Simulation summary

thermal ALD of HfSi on Si-terminated HfSi(210) (axes b < c < a) from HfCp2Cl2, then SiH3CH3, doses: 10 Pa for 2 s then 100 Pa for 10 s, with 5 s purges
functional: a mean-field microkinetic model on RPBE//rev-vdW-DF2 (worse than guessing on published processes)
remark: this model missed its lab check; the model has no sink for the precursor's carbon, so any that stays limits growth; no growth of HfSi, with solid SiC favoured; that may be false, as this functional puts deposition too far uphill
net Hf GPC at 100 °C: 0.00 atoms/nm²
net Si GPC at 100 °C: 0.00 atoms/nm²
net Hf GPC at 300 °C: 0.00 atoms/nm²
net Si GPC at 300 °C: 0.00 atoms/nm²
net Hf GPC at 400 °C: 0.0055 atoms/nm²
net Si GPC at 400 °C: 0.011 atoms/nm²